Computed values

Formula, Symmetry, Case, Theory, Remark, Result
Ru_Ti in a-TiN, -, averaged over sites, PBEsol on r2SCAN geometries, not checked against measurements; a learned potential made the glass, substitution energy relative to bulk Ru and bulk Ti 2.99 eV
anatase TiO2 with 4 Ti replaced by Ta and 1 Ti vacancy per 12 f.u., -, "relaxed to zero stress, lowest-energy configuration sampled, SG P1, axes as in ideal anatase, a ≤ b", DFT-LDA, not checked against measurements; includes local shifts around the defects, site-averaged Ti polar displacement δa 0.016 angstrom; average polar shift of Ti in the b direction 0.006 angstrom; average polar shift of Ti in the c direction 0.034 angstrom; ionic dipole moment per unit volume from formal charges 0.9 μC cm⁻²
"I atom transfer from adsorbed SiF3I to the Si-terminated NiSi2(111) surface, leaving SiF3*", -, -, r2SCAN+rVV10//rev-vdW-DF2, the same calculation in rev-vdW-DF2 missed its lab check, "intrinsic activation energy of the surface step, from the adsorbed reactant 0.42 eV; energy of the activated complex relative to the reactant in the gas phase 0.05 eV"
reactant complex for HfCl4 + cyclo[OSiH2OSiH2OSiH2OSiH2] → Hf(OSiH2OSiH2OSiH2OSiH2Cl)Cl3 in the gas phase, -, singlet; second reactant: a molecular model of a siloxane ring of four Si; surface modeled: silica, PW6B95-D3(BJ)//ωB97X-D3(BJ), not checked against measurements, relative enthalpy ΔH at 298 K (isolated reactants taken as zero) -55.6 kJ mol⁻¹
low-density a-InGaZnO4 model with ρ = 5.53 g·cm⁻³, -, "Ga atom (neighbours O at 1.81, 1.83 and 1.88 Å; H at 1.65 Å; nearest metal Ga at 3.11 Å; 1.65 Å from the defect) at an O vacancy holding one H (charge +1; as H on metal; the missing O was bonded to 3 In and 1 Ga; nearest metals Ga at 1.9 Å, In at 2.2 Å, In at 2.4 Å, In at 2.6 Å and Zn at 3.3 Å)", HSE06 on r2SCAN geometries, such values missed their lab check; a learned potential made the glass; includes a lasting rearrangement of the glass, ⁷¹Ga NMR quadrupolar coupling parameter C_Q -15.5 MHz; EFG tensor asymmetry 0.33
In-Ga-O in the amorphous phase (In:Ga at. ratio 1:1), -, "O atom (neighbours Ga at 1.83 Å (which has 4 O), In at 2.05 Å (5 O), In at 2.19 Å (6 O); 2.9 Å from the defect) at an O vacancy (charge 0; the missing O was bonded to 3 In; nearest metals In at 1.7 Å, In at 1.9 Å, In at 2.6 Å, Ga at 3.4 Å and Ga at 3.5 Å)", LAK ΔSCF on r2SCAN geometries, not checked against measurements; a learned potential made the glass, oxygen 1s core-level binding energy minus its mean value in the film without defects -0.22 eV
hexagonal GaN, -, "pair made of a missing Ga atom and an interstitial H atom, spin magnetic moments of 1 and 2 μB in charge states +1 and 0, respectively", HISS, "the spin is unsure; may be a broken-symmetry spin state; such barriers missed their lab check, and real ones can be far lower", classical hole capture barrier at charge 0 from the configuration coordinate diagram 0.06 eV; Marcus activation energy for hole capture by the defect in charge state 0 0.07 eV
β-ZrF4(100) + 1 ZrF4 unit, -, "ligand transfer F* + SiCl4 → Cl* + SiFCl3, which hands Cl to the added Zr atom (originally bonded to 6 F), surface area of 1.54 nm² per cell", rev-vdW-DF2//r2SCAN+rVV10, r2SCAN+rVV10 missed its lab check on barriers, "intrinsic barrier from the adsorbed state 0.66 eV; transition state energy with respect to the separated reactants 0.32 eV; ETS − E_products(ads) 0.83 eV; overall energy barrier, desorption included (largest energy rise from any state to any later state) 0.66 eV"
gas-phase dissociation MeNHNH2 → NH2NHCH2 + H, -, parent molecule: methylhydrazine, B2GP-PLYP-D3(BJ)//ωB97X-D3(BJ), not checked against measurements, dissociation energy at 0 K 3.83 eV
clean (001) surface of silicon with 2×1 periodicity, -, "reaction SiH2Cl2(g) → SiH2Cl* + Cl* (dissociative adsorption; the two halves go to the two atoms of one dimer) at whichever two nearby dimer atoms give the lowest path (bare Si and bare Si), A = 2.36 nm² per surface cell", rev-vdW-DF2//r2SCAN+rVV10, not checked against measurements, "energy of adsorption before reaction, with negative values for bound states -0.43 eV; E(product) − E(separated reactants) -2.15 eV; E_rxn at the most stable site found (product vs. separated reactants) -2.20 eV"
gaseous tris(dimethylamido)antimony (Sb(NMe2)3), -, "N atom (bonded to 2 C and Sb; one of 3 alike), isolated molecule", PBEsol ΔSCF on r2SCAN+rVV10 geometries, "its lab check passed, but lacked some of these elements", "N 1s BE (vs. E_vac, one-point calibration to experiment) 403.49 eV; nitrogen 1s core-electron binding energy shift (ΔCEBE) from N bonded to 3 H in gaseous NH3 -2.03 eV"
bare W(110), -, "reaction Mo(NMe2)4 → C8H23MoN4* + H* (by C-H scission; Mo(NMe2)4 = tetrakis(dimethylamido)molybdenum), 1.13 nm² cell, gas at 10 Pa", transition-state theory on rev-vdW-DF2//r2SCAN+rVV10, "this method missed its lab check on sticking probabilities; a lower, reacted state exists; other bonds change too; with estimated vibrations", log10(k_−1/s⁻¹) for the reverse step at 250 °C -3.3; log10 of the reactive sticking probability at 250 °C 0.0
gas-phase dissociation CH2NHMe → CH2=NH + CH3, -, parent molecule: methylaminomethyl radical, r2SCAN-D4//ωB97X-D3(BJ), not checked against measurements, dissociation energy at 0 K 0.90 eV
quartz (O2Si), "P3_221, trigonal", Sb replacing Si, DD-RSH-CAM, -, "r_min(Sb–O), charge state q = -3 1.95 angstrom; Sb displacement from the ideal lattice site, charge state -3 0.51 angstrom"
In-Zn-O in the amorphous phase (In:Zn at. ratio 1:2), -, "Zn atom (bonded to 4 O; 3.47 Å from the defect) at an O vacancy (charge 0; the missing O was bonded to 1 In and 3 Zn; nearest metals In at 1.3 Å, Zn at 1.7 Å, Zn at 2.4 Å, Zn at 2.6 Å and Zn at 3.5 Å)", HSE06 on r2SCAN geometries, "such values missed their lab check; a learned potential made the glass; the sign means little, as η is near 1", ⁶⁷Zn quadrupole coupling constant (C_Q) 24.5 MHz
otherwise clean GaAs(111)A-2×2, -, "reaction H* + H* → H2(g) (recombinative desorption) at two bonded surface atoms (Ga-H and As-H), A = 1.66 nm² per surface cell", r2SCAN+rVV10, this method missed its lab check on barriers; a higher saddle may lie on the way, activation energy barrier (Ea) 1.32 eV; barrier for the back reaction of the adsorbed products 1.46 eV